Computed values

When TiSi₃C₄ (space group P-43m, no. 215) is calculated with GGA-PBEsol, the conduction-band effective mass is 0.45 m₀.
When Zn₅Se₂Te₃ (space group R3m, no. 160) is calculated with GGA-PBEsol, the conduction-band effective mass is 0.08 m₀.
We ran revTPSS on a sheet of MgSn5O6 (space group Pm) (2 layers) and found that its conduction-band effective mass is 0.58 m₀.
We ran PBE+D3(BJ) on a two-dimensional structure of InSbSeTe₂ (space group R3m, no. 160) (3 monolayers) (remark: doubtful: the gap is so narrow that the bands may be inverted) and found that its conduction-band effective mass is 0.28 m₀.